Simulation summary

According to hybrid DFT (HSE06), N2TeZr2 (P-3m1, #164) (remark: doubtful: it includes the strain energy of another functional's geometry) has a formation energy of -1.61 eV atom⁻¹.
According to MACE-MPA-0 (machine-learned potential), ordered NiTe0.5Se1.5 (R-3m, #166) (remark: doubtful: it includes the strain energy of another functional's geometry) has a formation energy of -0.24 eV atom⁻¹.
According to DFT (PBEsol), WCrSi3C5 (P3m1) has a formation energy of 0.18 eV atom⁻¹.
According to DFT (r2SCAN), MgNa2S3SeZr (P1, #1) has a formation energy of -1.66 eV atom⁻¹.
At the MACE-MPA-0 (machine-learned potential) level, KLaO6Sn2 (I-42m, #121) shows a formation energy of -2.24 eV atom⁻¹.
According to RPA@PBEsol, C2PSeZr4 (P-6m2, #187) (remark: doubtful: it includes the strain energy of another functional's geometry) has a formation energy of -1.31 eV atom⁻¹.
At the PET-MAD-S 1.6 (machine-learned potential) level, Au2Mo3V (P1, #1) shows a formation energy of 0.10 eV atom⁻¹.
According to MS1, CaPdSb (P63/mmc, #194) (remark: doubtful: it includes the strain energy of another functional's geometry) has a formation energy of -0.92 eV atom⁻¹.
At the MACE-MPA-0 (machine-learned potential) level, GeMn3 (P63/mmc, #194) shows a formation energy of -0.11 eV atom⁻¹.
At the DFT (PBEsol) level, Rb4HClBr2 (P2/m) shows a formation energy of -1.45 eV atom⁻¹.
According to DFT (PBEsol), CaH3Li (Pm-3m, #221) has a formation energy of -0.54 eV atom⁻¹.
At the SevenNet-0 (machine-learned potential) level, Zr2BiN (P63/mmc) (remark: doubtful: it relaxed to a cell whose proportions differ from the given one's by over 8%) shows a formation energy of -1.05 eV atom⁻¹.
At the WC level, Al2Ga2InP5 (C222, #21) (remark: doubtful: it includes the strain energy of another functional's geometry) shows a formation energy of -0.43 eV atom⁻¹.
At the r2SCAN+rVV10 level, C5HfMoSi3 (P3m1, #156) (remark: doubtful: it includes the strain energy of another functional's geometry) shows a formation energy of -0.07 eV atom⁻¹.
At the r2SCAN-L level, K5AuCl4 (C2/m) (remark: doubtful: it includes the strain energy of another functional's geometry) shows a formation energy of -1.77 eV atom⁻¹.
At the DFT (r2SCAN) level, AlC2Hf4Te (P-6m2, #187) shows a formation energy of -0.86 eV atom⁻¹.
At the revTPSS level, RbKMgSnTe4 (P4222) (remark: doubtful: it includes the strain energy of another functional's geometry) shows a formation energy of -0.75 eV atom⁻¹.
According to DFT (r2SCAN), IrMo (Pnma, #62) has a formation energy of -0.31 eV atom⁻¹.
At the RPA@r2SCAN level, HfMgN2 (P3m1, #156) shows a formation energy of -1.49 eV atom⁻¹.
According to MS2, Br6CaGe (Fm-3m, #225) (remark: doubtful: it includes the strain energy of another functional's geometry) has a formation energy of -0.96 eV atom⁻¹.
At the DFT-LDA level, HfMo2N4Zr (P3m1, #156) (remark: doubtful: it includes the strain energy of another functional's geometry) shows a formation energy of -1.24 eV atom⁻¹.
According to DFT (PBEsol), CGaRu (P21/m, #11) has a formation energy of 0.46 eV atom⁻¹.
According to hybrid DFT (HSE06), Zn2SiAs3 (Cm) (remark: doubtful: it includes the strain energy of another functional's geometry) has a formation energy of -0.20 eV atom⁻¹.
According to PET-OMAD-S (machine-learned potential), NbW (R-3m, #166) has a formation energy of 0.43 eV atom⁻¹.